DFT results

initially bare Ru(0001), then modified (added Br: 1.3 per nm²), recoil ejection of Br from the surface, kick along the outward normal to the Br atom, which has 3 Br-Ru bonds to the surface and is outermost, 0.76 nm² cell at 0 K
functional: r2SCAN meta-GGA
remark: this method missed its lab check on differences between elements' cohesive energies
energy to remove a neutral Br atom to infinity without relaxation: 3.71 eV

initially bare Ge(100), with buckled dimers (p(2×2)), then modified (added HF: 3.1 per nm²), recoil ejection of H from the surface, kick along the outward normal to the H atom, which has 1 H-Ge bond to the surface and lies 0.12 Å below the highest atom, 1.28 nm² cell at 0 K
functional: r2SCAN meta-GGA
remark: this method missed its lab check on differences between elements' cohesive energies
energy to remove a neutral H atom to infinity without relaxation: 3.15 eV

Si(110), with one H on each top Si atom, then modified (added HCl: 4.8 per nm²), recoil ejection of Cl from the surface, kick along the outward normal to the Cl atom, which has 1 Cl-Si bond to the surface and is outermost, 1.25 nm² cell at 0 K
functional: PBEsol on r2SCAN geometries
remark: the same calculation in r2SCAN missed its lab check on differences between elements' cohesive energies
energy to remove a neutral Cl atom to infinity without relaxation: 4.76 eV

initially clean Cu(110) with 5.6 S atoms added per nm², recoil ejection of S from the surface, kick along the outward normal to the S atom, which has 5 S-Cu bonds to the surface and is outermost, 0.72 nm² cell at 0 K
functional: r2SCAN meta-GGA
remark: this method missed its lab check on differences between elements' cohesive energies
energy to remove a neutral S atom to infinity without relaxation: 5.00 eV

surface-fluorinated monoclinic HfO2(-111) (F areal density 18.3 nm⁻²), recoil ejection of HfF from the surface, kick along the outward normal to the group HfF as a whole with ligands that it shared with its neighbours, which has 3 Hf-O, 3 Hf-F and 1 F-Hf bonds to the surface and whose Hf lies 2.23 Å below the highest atom, 1.31 nm² cell at 0 K
functional: RPBE on r2SCAN geometries
remark: not checked against measurements
energy cost of removing a neutral HfF group with both fragment and surface held rigid: 16.54 eV

fluorinated Y2O3(111) (bixbyite) with 3.1 μ-F per nm², recoil ejection of O from the surface, kick along the outward normal to the O atom, which has 4 O-Y bonds to the surface and lies 1.78 Å below the highest atom, 1.94 nm² cell at 0 K
functional: HSE06 on r2SCAN geometries
remark: not checked against measurements
energy to remove a neutral O atom to infinity without relaxation: 9.45 eV

initially clean Mo(100) with 5.1 Cl atoms added per nm², recoil ejection of MoCl from the surface, kick along the outward normal to the group MoCl as a whole with ligands that it shared with its neighbours, which has 9 Mo-Mo and 1 Cl-Mo bonds to the surface and whose Mo lies 2.12 Å below the highest atom, 0.79 nm² cell at 0 K
functional: r2SCAN meta-GGA
remark: this method missed its lab check on differences between elements' cohesive energies
energy cost of removing a neutral MoCl group with both fragment and surface held rigid: 7.53 eV

rearranged form of amorphous Si3N4 with F and NH, recoil ejection of Si from the surface, kick along the outward normal to the Si atom, which has 4 Si-N bonds to the surface and lies 1.73 Å below the highest atom, 1.16 nm² cell at 0 K
functional: PBEsol on r2SCAN geometries
remark: not checked against measurements; a learned potential made the glass
energy to remove a neutral Si atom to infinity without relaxation: 15.59 eV

TiN(100) with 3 F substituted for each N at 1.4 per nm², from the bare surface, recoil ejection of Ti from the surface, kick along the outward normal to the Ti atom, which has 4 Ti-N and 1 Ti-F bonds to the surface and lies 2.04 Å below the highest atom, 0.71 nm² cell at 0 K
functional: r2SCAN+rVV10 on r2SCAN geometries
remark: not checked against measurements; the free atom's calculated spin isn't the real one's
energy to remove a neutral Ti atom to infinity without relaxation: 8.68 eV

α-Al2O3(0001) fluorinated with 5.1 nm⁻² terminal F and 5.1 nm⁻² bridging F, recoil ejection of F from the surface, kick along the outward normal to the F atom, which has 3 F-Al bonds to the surface and lies 2.33 Å below the highest atom, 1.37 nm² cell at 0 K
functional: RPBE on r2SCAN geometries
remark: not checked against measurements
energy to remove a neutral F atom to infinity without relaxation: 7.12 eV

pristine Pt(100), recoil ejection of Pt from the surface, kick along the outward normal to the Pt atom, which has 8 Pt-Pt bonds to the surface and is outermost, 1.23 nm² cell at 0 K
functional: PBEsol on r2SCAN geometries
remark: the same calculation in r2SCAN missed its lab check on differences between elements' cohesive energies
energy to remove a neutral Pt atom to infinity without relaxation: 7.46 eV

MgO(100) with 2 F substituted for each O at 2.8 per nm², from the bare surface, recoil ejection of Mg from the surface, kick along the outward normal to the Mg atom, which has 4 Mg-F bonds to the surface and is outermost, 1.41 nm² cell at 0 K
functional: HSE06 on r2SCAN geometries
remark: not checked against measurements
energy to remove a neutral Mg atom to infinity without relaxation: 14.46 eV